| Crystal | Space group | System | Functional | ΔEf [eV] |
|---|---|---|---|---|
| Ti2W8Se13S16 | P-1 | neutral W vacancy, W-rich | r2SCAN+rVV10 | 6.7 |
| BaMn4O8 (barium manganese oxide) | I4/m | neutral O monovacancy, O-rich | DFT-r2SCAN | 2.8 |
| YZnWO5 (yttrium zinc tungsten oxide) | Pbam | neutral W monovacancy, W-rich | DFT-r2SCAN | 3.1 |
| magnetoplumbite-type Al12O19Pb | - | neutral O monovacancy, O-rich | DFT-r2SCAN | 6.4 |
| As4CoLi10O16 | Pm | neutral O monovacancy, O-rich | r2SCAN+U | 2.8 |
| Mn5Sc3Ti4O16 (manganese scandium titanium oxide) | P2 | neutral O monovacancy, O-rich | DFT-r2SCAN | 5.7 |
| Cd2GeP4Sn | I-4 | neutral Cd monovacancy, Cd-rich | DFT-r2SCAN | 2.9 |
| ScAlO3 (scandium aluminum oxide) | R3c | neutral Sc monovacancy, Sc-rich | DFT-r2SCAN | 13.8 |
| La4O12TaVZn2 | P-1 | neutral Zn monovacancy, Zn-rich | r2SCAN+U | 1.2 |
| Li2MgZrO4 (lithium magnesium zirconium oxide) | I-4m2 | neutral O monovacancy, O-rich | DFT-HSE06 | 6.9 |
| sulvanite-type Cu3S4Ta | P-43m | neutral Cu monovacancy, Cu-rich | DFT-r2SCAN | 1.1 |
| Sc7Ti22TaW3N33 | Cm | neutral N vacancy, N-rich | DFT-r2SCAN | 0.8 |
| Ba5V3O12Cl | P63/m | neutral O vacancy, O-rich | r2SCAN+U | 5.3 |
| intermetallic LuPdSn | F-43m | neutral Sn monovacancy, Sn-rich | DFT-r2SCAN | 2.5 |
| Sr10As2Se7 | Pnnm | neutral Se vacancy, Se-rich | DFT-r2SCAN | 5.0 |
| Nb7MoN12 (niobium molybdenum nitride) | Pm | neutral N monovacancy, N-rich | DFT-r2SCAN | 0.8 |